Simulation summary

At the HSE06 level, trigonal Lu₂HfN₃ (P3̄m1) (remark: without LO-TO splitting) shows a maximum zone-center phonon frequency (no LO-TO splitting) of 536 cm⁻¹.
According to HSE06, trigonal MgZn₂S₃ (P3m1) (remark: doubtful: it includes the strain energy of another functional's geometry) has an enthalpy of formation of -1.1 eV per atom.
According to PBEsol+SOC, tetragonal CaCuTeF (P4/nmm) (ε_biax = -1.5% in the (001) plane) has an atomic volume of 18 Å^3/atom.
At the r2SCAN+SOC level, RuWN (Imma) shows a density of states N(E) averaged over approximately E_F ± 0.2 eV of 0.558 states/eV per atom.
According to PET-OMAD-S (machine-learned potential), Ni2In-type calcium hydride (P6₃/mmc) (input structure in space group P63/mmc) has a structural energy difference relative to the Pnma form of 40.84 meV/atom.
At the HSE06 level, rhombohedral In₄LiI₅ (R3̄m) shows a conduction-band effective mass of 0.37 m_e.
According to r2SCAN, monoclinic Rb₂ZrCl₂Br₄ (C2/m) (uniaxial strain ∥ [010]: -1%) has a maximum first-shell bond length around bromine of 2.641 angstrom and a ⟨ε_⊥⟩ of 0.260 %.
At the PBEsol level, B7P2Bi3Sb2 (R3m) shows an atomic volume of 17 Å^3/atom.